Computed values

With DD-r2SCAN, we obtain for the Mn_Ge defect in Ge (spin magnetic moments of 3 and 4 μB in charge states 0 and -1, respectively) (remark: may be a broken-symmetry spin state; depends on the cell's size) an acceptor ionization energy (0/-1) of 0.22 eV and a charge-state transition level (0/-1) under the CBM of 0.49 eV. Measurements on Ge (Fd-3m) find a defect level above the valence band of 0.16 eV (for Mn, deep acceptor) and a defect level below the conduction band of 0.37 eV (for Mn, acceptor, Hall and photoconductivity).
With DD-RSH-CAM, we obtain for the As_O defect in fluorite CeO2 (remark: r2SCAN misplaces the host's 4f levels; a lower state may be missing; this method missed its lab check) a charge-state transition level (+3/+1) referenced to the VBM of 3.33 eV and a charge-state transition level (+3/+1) under the CBM of 1.80 eV.